Computed values

gas-phase dissociative ionization e⁻ + Pt(CO)3(NMe3) → Pt(CO)3⁺ + NMe3 + 2 e⁻ by r2SCAN-D4//ωB97X-D3(BJ) (remark: not checked against measurements) => reaction threshold energy from thermochemistry at 0 K 9.23 eV
Ag (Fm-3m), Ag migration by the vacancy mechanism, self-diffusion by r2SCAN (remark: not checked against measurements) => 3D migration barrier 0.61 eV